{"formula": "NaCaYF6", "sg": "P-6", "xc": "DFT-r2SCAN", "density [g/cm³]": 4.07, "energy above competing phases [meV/atom]": 7, "cohesive energy [eV/atom]": 5.48}
{"formula": "Heusler LiPd2Ge", "sg": "Fm-3m", "xc": "DFT-r2SCAN", "density [g/cm³]": 8.88, "energy above competing phases [meV/atom]": -23, "cohesive energy [eV/atom]": 4.00, "states at Fermi level [per eV per atom]": 0.41}